Simulation summary

compound; space group; method; remark; result
Sm3Cu3Sb4; I-43d, no. 220; r2SCAN+rVV10; -; "modulus of elasticity in shear 58 GPa; E-modulus 142 GPa"
Na6Ba2SrTe6; R-3; r2SCAN+rVV10; -; compression modulus 27 GPa
Sr3As8Te3; Pmn2_1, no. 31; r2SCAN+rVV10; -; magnetic moment 0.00 μB/atom
V6N7; P-6m2; r2SCAN; the magnetic order is undecided; magnetic moment 0.07 μB/atom